First-principles data

We ran r2SCAN+rVV10 on RbK2AcI6 [No. 146] and found that its Bader volume averaged over Rb sites is 30.2 Å^3, its Bader volume averaged over K sites is 23.1 Å^3, its Bader volume averaged over Ac sites is 27.4 Å^3 and its Bader volume averaged over I sites is 60.6 Å^3.
We ran r2SCAN on Gd6CrSi2S14 [No. 1] and found that its Bader volume averaged over Gd sites is 16.6 Å^3, its Bader volume averaged over Cr sites is 10.9 Å^3, its Bader volume averaged over Si sites is 5.3 Å^3 and its Bader volume averaged over S sites is 26.2 Å^3.
We ran r2SCAN on Sc2RhIrAl4 [No. 38] and found that its Bader volume averaged over Sc sites is 11.5 Å^3, its Bader volume averaged over Rh sites is 32.6 Å^3, its Bader volume averaged over Ir sites is 36.2 Å^3 and its Bader volume averaged over Al sites is 11.3 Å^3.
We ran r2SCAN+rVV10 on RbAg2As3Se6 [No. 14] and found that its Bader volume averaged over Rb sites is 28.9 Å^3, its Bader volume averaged over Ag sites is 21.7 Å^3, its Bader volume averaged over As sites is 22.2 Å^3 and its Bader volume averaged over Se sites is 30.8 Å^3.
We ran r2SCAN+rVV10 on C22H20N2O18U2 [No. 2] and found that its Bader volume averaged over N sites is 13.4 Å^3, its Bader volume averaged over H sites is 4.8 Å^3, its Bader volume averaged over U sites is 14.5 Å^3, its Bader volume averaged over C sites is 7.7 Å^3 and its Bader volume averaged over O sites is 16.0 Å^3.
When HfTa2Sb [Cmcm] is calculated with r2SCAN, the Bader volume averaged over Hf sites is 16.7 Å^3, the Bader volume averaged over Ta sites is 17.9 Å^3 and the Bader volume averaged over Sb sites is 27.1 Å^3.
When Ni6ZnP [No. 166] is calculated with r2SCAN, the Bader volume averaged over Ni sites is 10.5 Å^3, the Bader volume averaged over Zn sites is 10.7 Å^3 and the Bader volume averaged over P sites is 12.4 Å^3.
We ran r2SCAN+rVV10 on Ac2Rh2I [P-6m2] and found that its Bader volume averaged over Ac sites is 28.7 Å^3, its Bader volume averaged over Rh sites is 23.9 Å^3 and its Bader volume averaged over I sites is 47.2 Å^3.
We ran r2SCAN+rVV10 on C4H9N3O2 [No. 14] and found that its Bader volume averaged over C sites is 6.5 Å^3, its Bader volume averaged over H sites is 4.5 Å^3, its Bader volume averaged over O sites is 17.0 Å^3 and its Bader volume averaged over N sites is 15.4 Å^3.
When YScB12 [No. 123] is calculated with r2SCAN, the Bader volume averaged over Y sites is 15.0 Å^3, the Bader volume averaged over Sc sites is 12.6 Å^3 and the Bader volume averaged over B sites is 9.0 Å^3.
We ran r2SCAN+rVV10 on C3H9Li2NO7S [P-1] and found that its Bader volume averaged over Li sites is 3.0 Å^3, its Bader volume averaged over C sites is 7.3 Å^3, its Bader volume averaged over O sites is 16.9 Å^3, its Bader volume averaged over N sites is 12.0 Å^3, its Bader volume averaged over H sites is 4.1 Å^3 and its Bader volume averaged over S sites is 3.5 Å^3.
We ran r2SCAN+rVV10 on In2TaF8 [No. 2] and found that its Bader volume averaged over In sites is 20.9 Å^3, its Bader volume averaged over Ta sites is 8.6 Å^3 and its Bader volume averaged over F sites is 15.0 Å^3.
When Li3Mg2WO6 [C2/m] is calculated with r2SCAN+U, the Bader volume averaged over Li sites is 3.0 Å^3, the Bader volume averaged over Mg sites is 4.4 Å^3, the Bader volume averaged over W sites is 9.5 Å^3 and the Bader volume averaged over O sites is 14.1 Å^3.
When Ba3Cu2Zn4 [No. 187] is calculated with r2SCAN, the Bader volume averaged over Ba sites is 29.5 Å^3, the Bader volume averaged over Cu sites is 24.7 Å^3 and the Bader volume averaged over Zn sites is 26.3 Å^3.
We ran r2SCAN+rVV10 on NOF [P212121] and found that its Bader volume averaged over N sites is 10.5 Å^3, its Bader volume averaged over O sites is 13.9 Å^3 and its Bader volume averaged over F sites is 15.7 Å^3.
When MnAu2F8 [No. 2] is calculated with r2SCAN+U+rVV10, the Bader volume averaged over Mn sites is 7.5 Å^3, the Bader volume averaged over Au sites is 19.3 Å^3 and the Bader volume averaged over F sites is 13.5 Å^3.
When Mg4In7Bi [No. 12] is calculated with r2SCAN, the Bader volume averaged over Mg sites is 9.1 Å^3, the Bader volume averaged over In sites is 31.9 Å^3 and the Bader volume averaged over Bi sites is 39.4 Å^3.
When YNiB4 [No. 139] is calculated with r2SCAN, the Bader volume averaged over Y sites is 13.2 Å^3, the Bader volume averaged over Ni sites is 11.4 Å^3 and the Bader volume averaged over B sites is 8.8 Å^3.
We ran r2SCAN+rVV10 on Mg2GeBi [No. 160] and found that its Bader volume averaged over Mg sites is 7.2 Å^3, its Bader volume averaged over Ge sites is 38.0 Å^3 and its Bader volume averaged over Bi sites is 44.6 Å^3.
When Bi2Se4Cl7 [No. 2] is calculated with r2SCAN+rVV10, the Bader volume averaged over Bi sites is 20.9 Å^3, the Bader volume averaged over Se sites is 27.5 Å^3 and the Bader volume averaged over Cl sites is 30.5 Å^3.
When Y4AuTe2S [P2/m] is calculated with r2SCAN+rVV10, the Bader volume averaged over Y sites is 16.3 Å^3, the Bader volume averaged over Au sites is 36.9 Å^3, the Bader volume averaged over Te sites is 39.6 Å^3 and the Bader volume averaged over S sites is 29.3 Å^3.
We ran r2SCAN on Rh5PdPt6 [No. 71] and found that its Bader volume averaged over Rh sites is 13.6 Å^3, its Bader volume averaged over Pd sites is 13.8 Å^3 and its Bader volume averaged over Pt sites is 15.8 Å^3.
We ran r2SCAN on Tb2Ni2In [P4/mbm] and found that its Bader volume averaged over Tb sites is 17.3 Å^3, its Bader volume averaged over Ni sites is 19.0 Å^3 and its Bader volume averaged over In sites is 26.4 Å^3.
We ran r2SCAN on CaZn(SO4)2 [No. 147] and found that its Bader volume averaged over Ca sites is 12.4 Å^3, its Bader volume averaged over Zn sites is 8.7 Å^3, its Bader volume averaged over S sites is 3.4 Å^3 and its Bader volume averaged over O sites is 14.6 Å^3.